Calculated properties

* gaseous Nb(NH2), name: amidoniobium: ωB97M-V//ωB97X-D3(BJ) niobium 5s content of the orbital vacated by vertical electron removal 74 %, niobium 4d content of the orbital vacated by vertical electron removal 21 %, vacated-MO fraction outside the free atoms' occupied AO shells (vertical ionization) 4 %, RMS radius of the orbital vacated by vertical ionization 1.9 Å
* gaseous Nb(OH), name: hydroxoniobium: ωB97M-V//ωB97X-D3(BJ) niobium 5s content of the orbital vacated by vertical electron removal 49 %, niobium 4d content of the orbital vacated by vertical electron removal 38 %, vacated-MO fraction outside the free atoms' occupied AO shells (vertical ionization) 8 %, RMS radius of the orbital vacated by vertical ionization 1.7 Å